First-principles data

compound	space group	case	functional	remark	result
Al2GaNi9	P4/mmm	uniaxial strain ∥ [100]: +3%, transverse dimensions constant	DFT (LDA)	doubtful	density of states within about 0.4 eV of the Fermi energy 0.915 states/eV per atom; spin polarization near the Fermi level -16.27 %
ordered Ge0.5Si0.5O2	C222_1	-	DFT-PBEsol	-	formation energy from the elements -2.2 eV/atom
ordered Ca0.5Ba0.5ZrO3	Amm2	-	DFT (LDA)	doubtful	hole effective mass (harmonic mean over directions) 2.286 m₀
ZnMg2O3	P-3m1	(0001) plane strained biaxially by +2.4%	DFT-PBE	-	hole effective mass (harmonic mean over directions) 1.120 m₀; E_strain 12.01 meV/atom; average in-plane stress (tensile positive) 7.811 GPa